Compound & Space group & System & Method & Calculated E$_{gap}$ [eV] & experimental value \\
\hline
Li$_{2}$PbTe$_{3}$ & Imm2 & - & DFT-HSE06 & 0.59 & - \\
ordered BaSe$_{0.8}$Te$_{0.2}$ & Immm & - & MN15 & 3.54 & - \\
zinc-blende MgSe & F-43m & at 1.5 GPa & r²SCANh & 4.02 & MgSe (zincblende, F-43m) at ambient pressure: band gap 4.0 eV \\
ReAlPb & I4mm & - & SOGGA & 0.00 & - \\